Calculated properties

Calculations on the gas-phase dissociation GaMe2(NHMe)⁻ → GaMe2 + NHMe⁻ with ωB97M-V//ωB97X-D3(BJ) (remark: not checked against measurements; the ion is at best metastable) yield an energy change on dissociation at 0 K of 2.93 eV. With ωB97M-V//ωB97X-D3(BJ), we obtain for the gas-phase dissociation CoCp(CO)(PH3)⁻ → Co(CO)(PH3) + Cp⁻ (remark: not checked against measurements; the double hybrid and the other functionals disagree; spin-contaminated) an energy change on dissociation at 0 K of 1.77 eV. With ωB97M-V//ωB97X-D3(BJ), we obtain for the gas-phase dissociation InMePh⁻ → InMe + Ph⁻ (remark: not checked against measurements) an energy change on dissociation at 0 K of 1.98 eV. With ωB97M-V//ωB97X-D3(BJ), we obtain for the gas-phase dissociation ReCl⁺ → Re + Cl⁺ (remark: not checked against measurements; includes a large, rough spin-orbit shift) an energy change on dissociation at 0 K of 8.23 eV.